interstitial oxygen in amorphous indium gallium zinc oxide (In:Ga:Zn = 2:1:3) (at a site where it rests at charge 0 as a peroxide ion, with O bonded to Zn at 1.95 Å, Zn at 2.13 Å, In at 2.24 Å, and O bonded to Zn at 2.02 Å, Ga at 2.16 Å, Zn at 2.47 Å) was studied in HSE06 (remark: a learned potential made the glass; not checked against measurements, and a related check on crystals missed; one site in one model; includes a lasting rearrangement of the glass), where its transition level ε(0/2-) measured from the VBM equals 1.65 eV.

An interstitial Ir atom in 4H-SiC (net spin 0 μB at charge +3 and 1 μB at charge +2) was studied in HSE06 (remark: one charge is never the lowest (negative U)), where its transition level ε(3+/2+) measured from the VBM equals 1.29 eV and its transition level ε(3+/2+) measured down from the CBM equals 1.85 eV.

A C-vacancy complex in Si (net spin 1 μB at charge +1 and 0 μB at charge 0) was studied in DD-r2SCAN (remark: the spin is unsure; may be a broken-symmetry spin state), where its transition level ε(+/0) measured from the VBM equals 0.19 eV and its transition level ε(+/0) measured down from the CBM equals 0.96 eV.

Within G0W0@r2SCAN + r2SCAN+rVV10 relaxation energies, an In dopant on a Mo site in 3R-MoS2 (R3m) (remark: a charge may not be stable; not converged with the cell's size; not checked against measurements) is found to have a transition level ε(2-/3-) measured from the VBM of 1.44 eV.

Within r²SCAN, a Cr dopant on a Hf site in monoclinic HfO2 (in its lowest form at each charge) (remark: not checked against measurements) is found to have a transition level ε(-/2-) measured from the VBM of 4.09 eV, a ∂(ε(-1/-2) − E_VBM)/∂P of 37 meV/GPa and a pressure coefficient of the energy separation from the (-1/-2) level up to the CBM of -31 meV/GPa.

C on O's site next to Si on Ga's site in beta-Ga2O3 (C2/m) (in its lowest form at each charge) was studied in DD-r2SCAN (remark: its two charges lie on unlike sites or axes; not checked against measurements), where its transition level ε(0/-) measured from the VBM equals 4.56 eV, its ∂(ε(0/-1) − E_VBM)/∂P equals 22 meV/GPa and its pressure coefficient of the energy separation from the (0/-1) level up to the CBM equals 23 meV/GPa.

Within rev-vdW-DF2, Hf monovacancy in a freestanding 1T-phase HfS2 monolayer (remark: one charge is never the lowest in HSE06 (negative U); such values missed their lab check) is found to have a transition level ε(-/2-) measured from the VBM of 0.87 eV, a transition level ε(-/2-) measured down from the CBM of 0.36 eV and a Fermi-level position of the -1/-2 charge-state transition, with the vacuum level as zero of -5.65 eV.

An interstitial Cu atom in 2H-MoSe2 was studied in r2SCAN+rVV10 with HSE06 band edges + a hydrogenic model with r2SCAN's band mass (remark: a lower state may be missing; less sure for a partly filled d or f shell), where its transition level ε(+/0) measured from the VBM equals 1.34 eV and its transition level ε(+/0) measured down from the CBM equals 0.05 eV.

A Ru dopant on a Nb site in ζ-Nb2O5 was studied in HSE06 (remark: less sure for a partly filled d or f shell; the host's gap is unsure), where its transition level ε(2-/3-) measured from the VBM equals 3.63 eV and its transition level ε(2-/3-) measured down from the CBM equals 0.54 eV.

Within G0W0@r2SCAN + r2SCAN relaxation energies, an interstitial Co atom in sinoite (Si2ON2) (remark: a lower state may be missing; less sure for a partly filled d or f shell; the host's gap may be too narrow; not converged with the cell's size; not checked against measurements) is found to have a transition level ε(-/2-) measured from the VBM of 5.91 eV.

Within HSE06, a P dopant on an O site in ZrO2 (P42/nmc) (remark: the host's gap may be too narrow; not checked against measurements) is found to have a transition level ε(+/-) measured from the VBM of 3.76 eV and a transition level ε(+/-) measured down from the CBM of 1.97 eV.

A N dopant on an O site in tetragonal BaTiO3 (on the 2c site with 2 Ti neighbours at a mean 1.99 Å) was studied in r2SCAN with HSE06 band edges (remark: the perfect host is probably unstable at 0 K; a charge may not be stable; the host's gap is unsure; this method missed its lab check), where its transition level ε(4+/3+) measured from the VBM equals 1.06 eV, its transition level ε(4+/3+) measured down from the CBM equals 2.24 eV, its transition level ε(3+/2+) measured from the VBM equals 1.18 eV and its transition level ε(3+/2+) measured down from the CBM equals 2.13 eV.